3C-SiC (F-43m); r²SCAN; energy relative to the Pmma structure: -905.7 meV/atom
zincblende MgSe; vdW-DF-cx; volume: 27.1 Å³ per atom